{"formula": "underdense amorphous InGaZnO₄ of density 5.53 g/cm³", "case": "O atom (bonded to 2 Ga and 1 Zn; 3.12 Å from the defect) at an O vacancy (charge 0; the missing O was bonded to 1 In and 2 Ga; nearest metals Ga at 1.6 Å, In at 1.7 Å, Ga at 2.5 Å, Zn at 3.0 Å and Ga at 3.5 Å)", "xc": "HSE06 on r2SCAN geometries", "remark": "such values missed their lab check; a learned potential made the glass", "NQCC C_Q for ¹⁷O [MHz]": 5.16}